Simulation summary

InSc3Y2N6 (No. 12) by r2SCAN → average bond length from Sc to its 6 closest atoms 2.289 Å
InScFeS4 (No. 74) by PBE → average bond length from Sc to its 6 closest atoms 2.595 Å
CaSc2Te2Se2 (P2/m) by PBEsol → average bond length from Sc to its 6 closest atoms 2.803 Å
GaAl3Sc2N6 (No. 8) by PBEsol → average bond length from Sc to its 6 closest atoms 2.162 Å, average bond length from Al to its 6 closest atoms 2.098 Å
Sc3GaSeTe5 (No. 6) by PBE → average bond length from Sc to its 6 closest atoms 2.895 Å
In2Ga4ScAlO12 (P1) by PBEsol → average bond length from Sc to its 6 closest atoms 2.131 Å
Sc2GeSiO7 (No. 8) by r2SCAN → average bond length from Sc to its 6 closest atoms 2.133 Å
B-type Sc2O3 (No. 12) by PBEsol → average bond length from Sc to its 6 closest atoms 2.139 Å
Sc2ZrN3 (No. 71) by PBEsol → average bond length from Sc to its 6 closest atoms 2.250 Å
In2Ga3ScN6 (No. 6) by PBEsol → average bond length from Sc to its 6 closest atoms 2.222 Å, average bond length from Ga to its 6 closest atoms 2.174 Å
ordered Sc0.75In0.25N (No. 12) by PBE → average bond length from Sc to its 6 closest atoms 2.266 Å
Al2GaScY2N6 (No. 5) by PBEsol → average bond length from Sc to its 6 closest atoms 2.247 Å, average bond length from Ga to its 6 closest atoms 2.238 Å